Simulation summary

* orthorhombic Ti2CN (space group Pmmn), uniaxially strained by -0.8% along [100]: PBEsol lattice parameter a 2.980 Å, cell length b 4.250 Å, lattice parameter c 6.035 Å, ρ 5.291 g cm⁻³, mean nearest-neighbour (NN) spacing 2.111 Å, shortest N nearest-neighbour distance 2.123 Å
* Ag2CuAl2 (space group Immm), +0.5% biaxial strain in the (001) plane: PBE lattice parameter a 2.996 Å, cell length b 3.944 Å, lattice parameter c 13.54 Å, ρ 6.916 g cm⁻³, mean nearest-neighbour (NN) spacing 2.670 Å, shortest Al nearest-neighbour distance 2.612 Å
* YCoGa5 (space group P4/mmm), at 6 GPa: PBE lattice parameter a 4.141 Å, lattice parameter c 6.705 Å, ρ 7.169 g cm⁻³, mean nearest-neighbour (NN) spacing 2.574 Å, shortest Co nearest-neighbour distance 2.432 Å, maximum first-shell Co–neighbour separation r_max 2.432 Å [measured: YCoGa5 (HoCoGa5 type, P4/mmm) at ambient pressure: a = 4.218, c = 6.805 Å]
* trigonal rubidium lithium rhodium chloride (Rb2LiRhCl6) (space group P-3m1): PBEsol lattice parameter a 6.923 Å, lattice parameter c 6.035 Å, ρ 3.271 g cm⁻³, mean nearest-neighbour (NN) spacing 2.568 Å